Calculated properties

compound  space group  theory  result
monoclinic Hf<sub>2</sub>NbSe<sub>6</sub>  C2/m  r2SCAN+rVV10  mean Bader charge (Hf) 2.03 e; mean Bader charge (Nb) 1.70 e; mean Bader charge (Se) -0.96 e
trigonal Li<sub>3</sub>LaP<sub>2</sub>  P-3m1  DFT (r2SCAN)  mean Bader charge (Li) 0.86 e; mean Bader charge (La) 1.69 e; mean Bader charge (P) -2.13 e
Ca5PbTe6  C2/m  r2SCAN+rVV10  mean Bader charge (Ca) 1.48 e; mean Bader charge (Pb) 0.83 e; mean Bader charge (Te) -1.37 e
orthorhombic K<sub>2</sub>Ag<sub>2</sub>SnTe<sub>4</sub>  Fmm2  r2SCAN+rVV10  mean Bader charge (K) 0.80 e; mean Bader charge (Ag) 0.11 e; mean Bader charge (Sn) 0.80 e; mean Bader charge (Te) -0.65 e
monoclinic K<sub>2</sub>Pt(CO<sub>3</sub>)<sub>2</sub>  C2/m  DFT (r2SCAN)  mean Bader charge (K) 0.88 e; mean Bader charge (Pt) 0.91 e; mean Bader charge (C) 2.33 e; mean Bader charge (O) -1.22 e
tetragonal Sc<sub>5</sub>Mg<sub>3</sub>  P4/mmm  DFT (r2SCAN)  mean Bader charge (Sc) 0.61 e; mean Bader charge (Mg) -0.70 e
orthorhombic CsSbPoO<sub>6</sub>  Imma  DFT (r2SCAN)  mean Bader charge (Cs) 0.91 e; mean Bader charge (Sb) 3.13 e; mean Bader charge (Po) 3.05 e; mean Bader charge (O) -1.18 e
tetragonal Ca<sub>2</sub>MgIr<sub>4</sub>Ga<sub>3</sub>  P-4m2  DFT (r2SCAN)  mean Bader charge (Ca) 1.45 e; mean Bader charge (Mg) 1.55 e; mean Bader charge (Ir) -1.42 e; mean Bader charge (Ga) 0.40 e
orthorhombic Eu<sub>3</sub>Mg<sub>5</sub>Si<sub>5</sub>  Pnma  DFT (r2SCAN)  mean Bader charge (Eu) 1.23 e; mean Bader charge (Mg) 1.50 e; mean Bader charge (Si) -2.24 e
MgCrPd6  P4/mmm  DFT (r2SCAN)  mean Bader charge (Mg) 1.61 e; mean Bader charge (Cr) 1.04 e; mean Bader charge (Pd) -0.44 e
Ni2ScGeO6  P1  r2SCAN+U  mean Bader charge (Ni) 1.39 e; mean Bader charge (Sc) 2.12 e; mean Bader charge (Ge) 2.53 e; mean Bader charge (O) -1.24 e
La2MgNi4As3  P-4m2  DFT (r2SCAN)  mean Bader charge (La) 1.49 e; mean Bader charge (Mg) 1.49 e; mean Bader charge (Ni) -0.45 e; mean Bader charge (As) -0.89 e
Tc3Se4F  P-1  r2SCAN+rVV10  mean Bader charge (Tc) 0.75 e; mean Bader charge (Se) -0.40 e; mean Bader charge (F) -0.67 e
orthorhombic BaTeO<sub>4</sub>  Pbcn  DFT (r2SCAN)  mean Bader charge (Ba) 1.69 e; mean Bader charge (Te) 3.38 e; mean Bader charge (O) -1.27 e
cubic MnNiIrAl  F-43m  DFT (r2SCAN)  mean Bader charge (Mn) 0.81 e; mean Bader charge (Ni) -0.44 e; mean Bader charge (Ir) -2.42 e; mean Bader charge (Al) 2.05 e
monoclinic PdAu<sub>3</sub>Ga<sub>2</sub>  C2/m  DFT (r2SCAN)  mean Bader charge (Pd) -0.46 e; mean Bader charge (Au) -0.25 e; mean Bader charge (Ga) 0.61 e
InB5O8(OH)2  C2  DFT (r2SCAN)  mean Bader charge (In) 2.09 e; mean Bader charge (H) 0.67 e; mean Bader charge (B) 2.44 e; mean Bader charge (O) -1.57 e
cubic Li<sub>6</sub>NBr<sub>3</sub>  Fm-3m  DFT (r2SCAN)  mean Bader charge (Li) 0.89 e; mean Bader charge (N) -2.49 e; mean Bader charge (Br) -0.95 e
CuZn2Ga6  R3  DFT (r2SCAN)  mean Bader charge (Cu) -0.30 e; mean Bader charge (Zn) 0.01 e; mean Bader charge (Ga) 0.05 e
tetragonal LaCoNiGe<sub>2</sub>  I-4m2  DFT (r2SCAN)  mean Bader charge (La) 1.53 e; mean Bader charge (Co) -0.15 e; mean Bader charge (Ni) -0.33 e; mean Bader charge (Ge) -0.53 e
Sc4AgIn3  P4/mmm  DFT (r2SCAN)  mean Bader charge (Sc) 1.35 e; mean Bader charge (Ag) -1.46 e; mean Bader charge (In) -1.31 e
tetragonal Ca<sub>3</sub>Al<sub>2</sub>  P4<sub>2</sub>/mnm  DFT (r2SCAN)  mean Bader charge (Ca) 1.15 e; mean Bader charge (Al) -1.72 e
orthorhombic Mo<sub>3</sub>P<sub>2</sub>  Pnma  DFT (r2SCAN)  mean Bader charge (Mo) 0.67 e; mean Bader charge (P) -1.00 e
orthorhombic Mg<sub>5</sub>Ni<sub>6</sub>Sn  Cmmm  DFT (r2SCAN)  mean Bader charge (Mg) 1.57 e; mean Bader charge (Ni) -1.29 e; mean Bader charge (Sn) -0.08 e